DFT results

| Compound | Space group | Case | Method | Result |
|---|---|---|---|---|
| hexagonal CaLaPd4Ga2 | #187 | - | PBEsol | bulk modulus K 80 GPa |
| tetragonal MgLaZnIn2 | #119 | - | HISS | calculated electronic band gap 0.0 eV |
| trigonal BaMnPtO6 | #149 | (11-20) surface, 10.2 Å film | HISS | maximum atom-resolved spin moment 2.730 μ_B |
| orthorhombic GaAlSe3 | #36 | 2D slab, 2 layers | LDA | electron affinity 4.4 eV |
| hexagonal CaZnOS (calcium zinc oxysulfide) | #186 | (11-20) surface, 5.6 Å film | r2SCAN+D3(BJ)-ATM | electron affinity 2.2 eV |
| MgY2Cu2 | P4/mbm | - | HISS+SOC | calculated electronic band gap 0.0 eV |
| orthorhombic Pd8AuIn2 | #71 | (010) surface, 10.6 Å film | MGGAC | near-Fermi-level density of states (DOS, window half-width ≈ 0.2 eV) 0.646 states/eV per atom |
| tetragonal MnPd14Ag | #123 | neutral vacancy on the Pd sublattice (V_Pd) (site 1 of 5), 32-atom cell, from the pure elements | PET-OMat-S (machine-learned potential) | defect formation enthalpy ΔHf 1.2 eV |
| monoclinic Cu11Sb3 | #6 | neutral vacancy on the Sb sublattice (V_Sb) (site 2 of 3), 28-atom cell | r²SCAN | near-Fermi-level density of states (DOS, window half-width ≈ 0.4 eV) 0.296 states/eV per atom |
| orthorhombic TiCl2 (titanium dichloride) | #42 | 2D slab, 2 layers | rev-vdW-DF2 | electron affinity 3.6 eV |
| trigonal TaNb2WCo8 | #156 | - | r²SCAN | near-Fermi-level density of states (DOS, window half-width ≈ 0.4 eV) 1.405 states/eV per atom |
| tetragonal Hf3TiIr12 | #123 | neutral vacancy on the Ir sublattice (V_Ir) (site 4 of 5), 32-atom cell | PBEsol | near-Fermi-level density of states (DOS, window half-width ≈ 0.4 eV) 0.792 states/eV per atom |
| tetragonal AgHg2AlSe4 | #121 | (100) surface, 12.0 Å film | HSE06 | ionization potential 6.6 eV |
| RuCoNi2Si8 | Fmmm | - | r2SCAN-L | near-Fermi-level density of states (DOS, window half-width ≈ 0.4 eV) 0.300 states/eV per atom |
| orthorhombic Sr2AgZn | #38 | - | PBEsol | lowest ω_opt(Γ) (< 0 if imaginary) 84.27 1/cm |
| PbSnSe2 | P-1 | neutral Se vacancy (next to 4 Pb and 2 Sn), 32-atom cell | SG4 | calculated ε(lowest unoccupied) − ε(highest occupied) 0.106 eV |